non-crystalline (TiO2)0.785(Ta2O5)0.075(ZnO)0.14 | r2SCAN+rVV10 (remark: a learned potential made the glass) | Cahill–Pohl κ_min at 300 K 1.1 W/(m K) | Cahill–Pohl κ_min(T → ∞) 1.3 W/(m K) | longitudinal speed of sound 5.89 km s⁻¹ | shear wave velocity 3.09 km s⁻¹
amorphous Si61Y39 oxynitride with 20% N | r2SCAN+rVV10 (remark: a learned potential made the glass) | optical relative permittivity ε_opt 3.26 | ε(0) 10.6
non-crystalline Ge14As22Se64 | r2SCAN+rVV10 (remark: a learned potential made the glass; this method failed its lab check; its conductivities tend to be low) | Allen–Feldman thermal conductivity κAF at T = 100 K 0.123 W/(m K) | Allen–Feldman thermal conductivity κAF at T = 150 K 0.132 W/(m K) | Allen–Feldman thermal conductivity κAF at T = 200 K 0.136 W/(m K) | Allen–Feldman thermal conductivity κAF at T = 250 K 0.138 W/(m K) | Allen–Feldman thermal conductivity κAF at T = 400 K 0.140 W/(m K) | Allen–Feldman thermal conductivity κAF at T = 500 K 0.141 W/(m K)
amorphous TeO2, O vacancy, mean over sites | DFT-HSE06 (remark: this method missed its lab check; a learned potential made the glass; only 1 of 6 sites gave a value) | vertical level position in the gap measured from EV, charge change 0 to -1 3.96 eV | vertical charge transition level below the CBM, charge 0 to -1 -0.02 eV